Computed values

Crystal, Space group, Functional, Cohesive energy by diffusion Monte Carlo [eV per atom], experiment
barium hexaselenohypodiphosphate, "P2₁/c, monoclinic", diffusion Monte Carlo on cohesion (with LDA's fixed nodes), 3.80, -
Mg₃Se₂S, "Cc, monoclinic", diffusion Monte Carlo on cohesion (with LDA's fixed nodes), 3.70, -
ZnBeSi2N4, I-4, diffusion Monte Carlo on cohesion (with LDA's fixed nodes), 5.33, -
byströmite (magnesium antimonate), -, diffusion Monte Carlo on cohesion (with LDA's fixed nodes), 4.68, -
Al₅P₃Se₃, "Pmm2, orthorhombic", diffusion Monte Carlo on cohesion (with LDA's fixed nodes), 4.11, -
BaP₃, "C2/m, monoclinic", diffusion Monte Carlo on cohesion (with LDA's fixed nodes), 3.78, -
Al2Si2O7, C2/c, diffusion Monte Carlo on cohesion (with LDA's fixed nodes), 6.49, -
rock-salt BaTe, Fm-3m, diffusion Monte Carlo on cohesion (with LDA's fixed nodes), 4.284, "cohesive energy 707 kJ/mol, or 3.66 eV per atom (heats of formation)"
Li₂B₂Se₅, "C2/c, monoclinic", diffusion Monte Carlo on cohesion (with LDA's fixed nodes), 3.79, -
BaZrTe₃, "Pnma, orthorhombic", diffusion Monte Carlo on cohesion (with LDA's fixed nodes), 4.569, -
barium disulfide, "C2/c, monoclinic", diffusion Monte Carlo on cohesion (with LDA's fixed nodes), 4.30, -
Mg₂AsN₃, "Cmc2₁, orthorhombic", diffusion Monte Carlo on cohesion (with LDA's fixed nodes), 4.13, -
silicon ditelluride, "P2₁/c, monoclinic", diffusion Monte Carlo on cohesion (with LDA's fixed nodes), 3.287, -
Sr3Y2O6, I4/mmm, diffusion Monte Carlo on cohesion (with LDA's fixed nodes), 5.93, -
PbO, P4/nmm, diffusion Monte Carlo on cohesion (with LDA's fixed nodes), 4.17, "cohesive energy 3.4214 eV per atom (red, 0 K)"
BeAl₂SiN₄, "I4̄, tetragonal", diffusion Monte Carlo on cohesion (with LDA's fixed nodes), 5.82, -
AsPO₅, "P2₁2₁2₁, orthorhombic", diffusion Monte Carlo on cohesion (with LDA's fixed nodes), 4.71, -
Ca₂PN₃, "Cmce, orthorhombic", diffusion Monte Carlo on cohesion (with LDA's fixed nodes), 4.84, -
Ca₄AsCl₅, "Cmmm, orthorhombic", diffusion Monte Carlo on cohesion (with LDA's fixed nodes), 4.10, -
Cs2Al2Sb2O7, P-3m1, diffusion Monte Carlo on cohesion (with LDA's fixed nodes), 4.90, -
spinel magnesium thioaluminate, -, diffusion Monte Carlo on cohesion (with LDA's fixed nodes), 4.30, -
BaSb2Se4, P21/c, diffusion Monte Carlo on cohesion (with LDA's fixed nodes), 3.39, -
BaBeSiO₄, "Cm, monoclinic", diffusion Monte Carlo on cohesion (with LDA's fixed nodes), 6.23, -
Ba₂PCl, "R3̄m, rhombohedral", diffusion Monte Carlo on cohesion (with LDA's fixed nodes), 4.04, -
Mg2BN2Cl, C2/c, diffusion Monte Carlo on cohesion (with LDA's fixed nodes), 4.77, -
C₄N₄S₃, "Pbcn, orthorhombic", diffusion Monte Carlo on cohesion (with LDA's fixed nodes), 4.69, -
ordered MgTe₀.₂Se₀.₈, "I4̄m2, tetragonal", diffusion Monte Carlo on cohesion (with LDA's fixed nodes), 3.45, -
barium oxychloride, "P6₃mc, hexagonal", diffusion Monte Carlo on cohesion (with LDA's fixed nodes), 4.64, -
cubic disodium sulfide, -, diffusion Monte Carlo on cohesion (with LDA's fixed nodes), 3.02, cohesive energy 207.4 kcal/mol (antifluorite)
NaBaAs, "P6̄2m, hexagonal", diffusion Monte Carlo on cohesion (with LDA's fixed nodes), 3.05, -
Sr(SCN)2, C2/c, diffusion Monte Carlo on cohesion (with LDA's fixed nodes), 5.18, -
KSbTeO₆, "P3̄1c, trigonal", diffusion Monte Carlo on cohesion (with LDA's fixed nodes), 3.90, -